1. alpha-aluminium oxide in R-3c, Cu–Zn defect pair (Cuᵢ–Zn_Al): r²SCAN (remark: Zn_Al–Cu_i can rearrange into a lower defect) metastable transition level ε(0/1-) measured from the VBM 6.79 eV
2. 3R-LaCuO₂, Cl on the O site, growth conditions most conducive to defect formation: r2SCAN with HSE06 band edges defect formation energy at mid-gap 2.21 eV
3. silver cadmium tin selenide (Ag₂CdSnSe₄) in I-42m, (001) face, top layer a half-occupied layer of Ag, then 2 Se: r2SCAN+rVV10 displacement of surface silver atoms away from the middle of the slab -1.36 Å
4. (0001) 6H-A Ba₃NiSb₂O₉ surface, top layer a half-occupied layer of Ni, then BaO₃, from the bulk band edges: HSE conduction band minimum below the vacuum level 1.70 eV
5. barium chromium fluoride (BaCrF₄) in I4/mcm, (100) face, top layer 2 F, then BaCr: r2SCAN+U isotropic part of the surface stress tensor (positive for tension) 0.1 N/m
6. α-Cu3V2O8 in P-1, Cu and V on each other's sites, charge: 0: r²SCAN site-exchange energy for two neighboring atoms 2.70 eV
7. silver zinc aluminum telluride (AgZn₂AlTe₄) in I-42m, Li on the Zn site: r2SCAN+rVV10 with HSE06 band edges transition level ε(0/1-) measured from the VBM 0.05 eV, transition level ε(0/1-) measured down from the CBM 2.03 eV
8. magnesium cadmium sulfide (Mg₂CdS₃) in Fdd2, N on the S site, 16b position, fractional coordinates 0.0, 0.25, 0.37: r2SCAN with HSE06 band edges unpaired-spin count for q = +3 2, unpaired-spin count for q = +2 1, unpaired-spin count for q = +1 0.00, unpaired-spin count for q = 0 1, unpaired-spin count for q = -1 0.00